Simulation summary

| crystal | system | theory | remark | result |
|---|---|---|---|---|
| amorphous porous organosilicate (SiCOH) with a 2:3 molar ratio of methyl groups to silicon (Si₂₇C₁₈O₄₅H₅₄ structural model) | reaction Si-O + HCl → Si-Cl + H-O of one molecule with one Si-O bond, attack at the Si of one SiO3C1 unit, 1.64 Å bond picked for low saddle-point energy, leaving O shared by 2 Si with a bridging angle of 133° | PBE0-D3(BJ) on r2SCAN+rVV10 geometries | the glass is a bond-switching model | computed band gap Eg at Γ of the pristine host (no molecule present) 7.70 eV; computed supercell band gap at Γ with the unreacted molecule nearby 7.74 eV; computed band gap Eg of the simulation cell (Γ point, product) 7.73 eV |
| H-free amorphous silicon oxycarbide with 9 at.% C (Si₄₂C₁₀O₆₄ model) | reaction Si-O + H2O → Si-OH + H-O of one molecule with one Si-O bond, single site chosen for a low-energy TS and product: bond length 1.68 Å, Si under attack bound to 3 O and 1 C, departing O bound to 2 Si with a bond angle of 125° | PBE0-D3(BJ) on r2SCAN+rVV10 geometries | the glass is a bond-switching model | computed band gap Eg at Γ of the pristine host (no molecule present) 7.16 eV; computed supercell band gap at Γ with the unreacted molecule nearby 7.12 eV; computed transition-state band gap at Γ 7.31 eV; computed band gap Eg of the simulation cell (Γ point, product) 7.41 eV |
| Si₂₈B₂₄N₅₄C₈H₁₀ model of amorphous SiBCN with 8 at.% hydrogen | reaction B-N + HF → B-F + H-N of one molecule with one B-N bond, scission of a representative 1.43 Å bond, with 3 N around the attacked boron and 3 B around the leaving nitrogen, whose other bonds lie 111° and 123° from it | r2SCAN+rVV10 | the glass is a bond-switching model; this glass's gap and easiest reactions may be those of defects; the attacked bond doesn't fully break | computed transition-state band gap at Γ 2.68 eV; computed band gap Eg of the simulation cell (Γ point, product) 2.68 eV |
| amorphous TiO₂ network | reaction Ti-O + H2O → Ti-OH + H-O of one molecule with one Ti-O bond, single typical site: bond length 1.77 Å, Ti under attack with 6 O neighbors, departing O with 2 Ti neighbors and a bond angle of 155° | r2SCAN+rVV10 | a learned potential made the glass; the attacked bond doesn't fully break | computed transition-state band gap at Γ 2.84 eV; computed band gap Eg of the simulation cell (Γ point, product) 3.00 eV |
| borosilicate glass (Si₃₀B₈O₇₂ model, Si:B = 15:4) | reaction Si-O + HF → Si-F + H-O of one molecule with one Si-O bond, attack on the Si of an SiO4 unit at one 1.62 Å bond chosen for a low saddle point, leaving O shared by 2 Si with a bridging angle of 130° | PBE0-D3(BJ) on r2SCAN+rVV10 geometries | the glass is a bond-switching model | computed band gap Eg at Γ of the pristine host (no molecule present) 8.24 eV; computed supercell band gap at Γ with the unreacted molecule nearby 8.23 eV |
| amorphous Al₂O₃ network | reaction Al-O + HCl → Al-Cl + H-O of one molecule with one Al-O bond, breaking one 1.88 Å bond, chosen for its low saddle-point energy, between an attacked Al with 5 O ligands and a leaving O linking 3 Al at 94° and 131° to the bond | PBE0-D3(BJ) on r2SCAN+rVV10 geometries | a learned potential made the glass; the molecule falls apart with no barrier; the attacked bond doesn't fully break | computed band gap Eg of the simulation cell (Γ point, product) 6.23 eV |
| amorphous AlN network | reaction Al-N + H2O → Al-OH + H-N of one molecule with one Al-N bond, at one 2.04 Å bond chosen for a low-lying TS, where the attacked Al has 4 N neighbors and the leaving N has 4 Al, at 87°, 114° and 116° to the bond | PBE0-D3(BJ) on r2SCAN+rVV10 geometries | a learned potential made the glass | computed band gap Eg at Γ of the pristine host (no molecule present) 4.21 eV; computed supercell band gap at Γ with the unreacted molecule nearby 4.32 eV; computed transition-state band gap at Γ 4.29 eV; computed band gap Eg of the simulation cell (Γ point, product) 4.38 eV |
| hydrogenated amorphous silicon carbonitride (SiCN:H) with 39% H (modelled as Si36N22C28H54) | reaction Si-H + H2S → Si-SH + H2 of one molecule with one Si-H bond, at one 1.49 Å bond picked for a low transition state, with the attacked Si bonded to 1 H, 2 N and 1 C, and the leaving H to 1 Si | PBE0-D3(BJ) on r2SCAN+rVV10 geometries | the glass is a bond-switching model | computed band gap Eg at Γ of the pristine host (no molecule present) 5.49 eV; computed supercell band gap at Γ with the unreacted molecule nearby 5.54 eV; computed transition-state band gap at Γ 4.49 eV; computed band gap Eg of the simulation cell (Γ point, product) 5.60 eV |
| amorphous ZrO₂ network | reaction Zr-O + H2 → Zr-H + H-O of one molecule with one Zr-O bond, scission of a representative 2.12 Å bond, with 7 O around the attacked zirconium and 3 Zr around the leaving oxygen, whose other bonds lie 107° and 108° from it | PBE0-D3(BJ) on r2SCAN+rVV10 geometries | a learned potential made the glass; the attacked bond doesn't fully break | computed transition-state band gap at Γ 5.23 eV; computed band gap Eg of the simulation cell (Γ point, product) 5.40 eV |
| Si₄₀O₄₀N₁₈C₁₀H₁₄ model of amorphous SiOCN with 11 at.% hydrogen | reaction Si-C + HF → Si-F + H-C of one molecule with one Si-C bond, one bond selected for low E_product, r = 1.98 Å, θ(Si–C–X) = 101°/102°/140°, nearest neighbors of attacked Si: 3 O and 1 C, of leaving C: 2 H and 2 Si | PBE0-D3(BJ) on r2SCAN+rVV10 geometries | the glass is a bond-switching model | computed band gap Eg at Γ of the pristine host (no molecule present) 6.46 eV; computed supercell band gap at Γ with the unreacted molecule nearby 6.48 eV; computed transition-state band gap at Γ 6.31 eV; computed band gap Eg of the simulation cell (Γ point, product) 6.56 eV |
| Si₃₂P₄O₇₄ supercell representing PSG with Si/P = 8 | reaction P-O + HCl → P-Cl + H-O of one molecule with one P-O bond, attack on the P of an PO4 unit at one 1.6 Å bond chosen for a low saddle point, leaving O shared by 2 P with a bridging angle of 133° | r2SCAN+rVV10 | the glass is a bond-switching model; the highest of 2 saddles; a higher saddle may lie on the way | computed transition-state band gap at Γ 4.99 eV |
| Si₃₆O₇₅H₆ model of amorphous SiO₂ with a 1:6 OH-to-Si ratio | reaction Si-OH + HF → Si-F + H2O of one molecule with one Si-OH bond, at one typical 1.61 Å bond of the attacked SiO4 unit, leaving O attached to 1 H and 1 Si, its other bond at 119° to this one | PBE0-D3(BJ) on r2SCAN+rVV10 geometries | the glass is a bond-switching model; a higher saddle may lie on the way | computed transition-state band gap at Γ 8.06 eV |
| normal-density amorphous SiO₂ generated by bond switching | reaction Si-O + H2O → Si-OH + H-O of one molecule with one Si-O bond, attack on the Si of an SiO4 unit at one 1.63 Å bond chosen for a low saddle point, leaving O shared by 2 Si with a bridging angle of 130° | PBE0-D3(BJ) on r2SCAN+rVV10 geometries | the glass is a bond-switching model | computed band gap Eg at Γ of the pristine host (no molecule present) 8.31 eV; computed supercell band gap at Γ with the unreacted molecule nearby 7.89 eV; computed transition-state band gap at Γ 8.12 eV; computed band gap Eg of the simulation cell (Γ point, product) 8.30 eV |
| amorphous Hf₂Si₂O₅N₂ network | reaction Hf-O + H2O → Hf-OH + H-O of one molecule with one Hf-O bond, scissile bond of 1.96 Å chosen to give a low-energy product, attacked Hf center 6-fold coordinated by O, departing O 2-fold by Hf with a bond angle of 147° | PBE0-D3(BJ) on r2SCAN+rVV10 geometries | a learned potential made the glass | computed band gap Eg at Γ of the pristine host (no molecule present) 4.85 eV; computed supercell band gap at Γ with the unreacted molecule nearby 4.91 eV |
| amorphous Si₂N₂O network | reaction Si-O + H2O → Si-OH + H-O of one molecule with one Si-O bond, one representative site, d(Si–O) = 1.64 Å, ∠Si–O–Si = 128°, attacked Si bound to 1 O + 3 N, leaving O to 2 Si | PBE0-D3(BJ) on r2SCAN+rVV10 geometries | a learned potential made the glass; the attacked bond doesn't fully break | computed transition-state band gap at Γ 5.25 eV; computed band gap Eg of the simulation cell (Γ point, product) 5.39 eV |
| sp²-bonded a-BN | reaction B-N + NH3 → B-NH2 + H-N of one molecule with one B-N bond, single reaction site chosen for low ETS and low E_product, 1.51 Å bond, first shell of attacked B: 3 N, of leaving N: 3 B, θ at N = 105° and 135° relative to the bond | PBE0-D3(BJ) on r2SCAN+rVV10 geometries | the glass is a bond-switching model | computed band gap Eg at Γ of the pristine host (no molecule present) 4.25 eV; computed band gap Eg of the simulation cell (Γ point, product) 4.34 eV |